r²SCAN on HSE06 geometries run on monoclinic HfO2 (P21/c), Nb on Hf's site next to Si on Hf's site, charge -2, spin 1/2, about C1 symmetry, nucleus: Nb with 7 O at 2.09 to 2.30 Å, part of the defect and with the most spin (remark: not checked against measurements; may be spin-contaminated) finished: nuclear quadrupole coupling constant for niobium-93 = -39.8 MHz
PBEsol on HSE06 geometries run on monoclinic ZrO2 (P21/c), Nb on Zr's site next to interstitial F, charge -1, spin 1/2, about C1 symmetry, nucleus: Nb with 7 O at 1.97 to 2.39 Å, part of the defect and with the most spin (remark: not checked against measurements; the sign means little, as η is near 1) finished: nuclear quadrupole coupling constant for niobium-93 = -61.0 MHz